ordered Hf0.5Zr0.5O2 (Pc, #7), +0.5% biaxial strain parallel to (001) by HSE06 => calculated lowest direct bandgap 5.826 eV
Cd6S5Se (C222, #21) by HSE06 => calculated VBM–CBM gap 2.00 eV
Sr2CuZnO4 (P4/mmm, #123), +2% biaxial strain parallel to (001) by optB88-vdW => N(E) within ~0.2 eV of EF 0.092 states/eV per atom
Zn3GaO4 (I-42m, #121) by r2SCAN => formation energy from the elements -1.56 eV atom⁻¹
NbTa2 (Fd-3m) by PBEsol => maximum zone-centre vibrational frequency of the computational cell 274.4 cm^-1, ν_VRH 0.373, isotropic aggregate VP 4.438 km s⁻¹, transverse elastic wave velocity in the polycrystal 2.000 km s⁻¹, elastic-constant Debye temperature TD 254.2 K
CsAcF4 (P4/mmm, #123), under uniaxial strain of +2% in the [001] direction by PBEsol => static dielectric constant ε0 8.0
Mn2C (I4/mcm, #140) by LDA (remark: doubtful: it includes the strain energy of another functional's geometry) => formation energy from the elements 0.27 eV atom⁻¹
CuRh3 (I4/mmm) by optPBE-vdW => lowest ω_opt(Γ) (< 0 if imaginary) 164.4 cm^-1
Zr2ZnAl (I4/mmm, #139) by PBEsol => atomic volume 18.3 Å3/atom
Sr4PtAu (P4/mmm) by rev-vdW-DF2 => atomic volume 34.6 Å3/atom
TiAuAl (P-6m2, #187) by LDA => atomic volume 15.8 Å3/atom
Cu2Au (Cmcm, #63) by vdW-DF3-opt1 => N(E) within ~0.2 eV of EF 0.318 states/eV per atom
ordered Mg0.75Zn0.25Se (Amm2, #38), +2% biaxial strain parallel to (010) by r2SCAN => static dielectric constant ε0 7.4
ordered Mg0.75Zn0.25O (Pmm2, #25), +3% biaxial strain parallel to (001) by PBEsol => calculated lowest direct bandgap 2.595 eV
Y3Au2Si (P4/mmm, #123) by HSE06 => calculated VBM–CBM gap 0.00 eV
SrNi2As2 (I4/mmm, #139) by PBEsol => ρλ along the c-axis 11.16 10⁻¹⁶ Ω m²